crystal; system; functional; remark; O K-edge XANES onset energy at σ = 0.25 Mb [eV]; O K-edge XAS centroid (528–548 eV) [eV]; energy of the 1st of 3 peaks in the oxygen K-edge X-ray absorption spectrum [eV]; O K-edge NEXAFS peak energy (2nd peak out of 3) [eV]; O K-edge absorption peak energy (3rd of 3 peaks) [eV]
amorphous InGaZnO4; O atom (neighbours Ga at 1.86 Å (which has 4 O), Ga at 1.92 Å (5 O), Zn at 2.20 Å (5 O), In at 2.22 Å (6 O)), defect-free, quenched sample 3, 1 eV broadening, energy scale calibrated to ZnO's measured peak; LAK with a full core hole on r²SCAN geometries; "such values missed their lab check; a learned potential made the glass"; 532.91; 538.49; 534.8; 538.2; 542.8